DFT results

NbV<sub>3</sub>O<sub>10</sub> (I4/mmm) by r²SCAN+rVV10 -> lowest optical phonon frequency -201 cm^-1, ω<sub>max</sub>(Γ) with LO–TO splitting 1071 cm^-1
Sr<sub>3</sub>HfV<sub>2</sub>O<sub>9</sub> (P-3m1), (01-12) facet by r²SCAN -> electron work function 3.2 eV
Ge<sub>3</sub>TeSe<sub>2</sub> (P-3m1) by r²SCAN+rVV10 -> bulk elastic modulus 31 GPa
Sr<sub>4</sub>Ge<sub>3</sub>O<sub>10</sub> (I4/mmm), temperature: 300 by r²SCAN -> maximum directional lattice thermal conductivity at 300 K from the Boltzmann transport equation with r2SCAN 8.40 W m⁻¹ K⁻¹, isotropic average of the lattice thermal conductivity tensor at 300 K without isotopic disorder (phonon Boltzmann equation, r2SCAN meta-GGA) 7.20 W m⁻¹ K⁻¹, four-phonon scattering rate of heat-carrying phonons normalized to their total rate at 300 K (Boltzmann equation, r2SCAN functional) 7.0 %, Λ<sub>50</sub> at 300 K (phonon BTE, r2SCAN) 23.8 nm, lattice contribution to the thermal conductivity along a at 300 K (Boltzmann transport, r2SCAN functional) 8.40 W m⁻¹ K⁻¹, r2SCAN lattice thermal conductivity κ<sub>L</sub> in the b direction at 300 K from the phonon Boltzmann equation 8.40 W m⁻¹ K⁻¹
Pb<sub>3</sub>SnGe<sub>4</sub>Te<sub>8</sub> (R3m), (01-12) facet by r²SCAN+rVV10 -> surface energy 0.4 J m⁻²
MgNi<sub>4</sub>O<sub>8</sub> (R-3m) by r²SCAN+U -> maximum magnetic moment on an individual atom 1.70 μ_B, μ_0M_s 0.00 T, energy gain of the FM state over the most stable alternative spin configuration -5 meV per magnetic atom
Ta<sub>2</sub>TeO<sub>8</sub> (P2<sub>1</sub>/c), (21-1) facet by r²SCAN -> surface energy 1.2 J m⁻²
Ge2SeS (P21) by r²SCAN+rVV10 -> net spin moment 0.0 μ_B/atom
Li<sub>3</sub>AuZnAlAs<sub>3</sub> (C222<sub>1</sub>), wavelength: 780, thickness: 2500, diameter: 30, bias: 5, gap: HSE06, bands: semilocal by a photodiode's simulation (drift-diffusion, with HSE06's gap and AMSET on r²SCAN's bands) -> photodiode cut-off frequency 18.59 GHz, quantum efficiency under 780 nm illumination 100 %, η × f<sub>3dB</sub> 18.59 GHz, photodiode saturation current density 2302.3 A/cm²
ZnBe<sub>4</sub>(CN<sub>2</sub>)<sub>5</sub> (I-4) by r²SCANh -> computed energy gap 4.9 eV
CaAu<sub>2</sub>O<sub>4</sub> (I4<sub>1</sub>/a) by B3LYP -> net spin moment 0.0 μ_B/atom
Lu<sub>3</sub>ZrN<sub>4</sub> (Cmmm) by r²SCAN, from the Fermi surface -> average plasma frequency 5.05 eV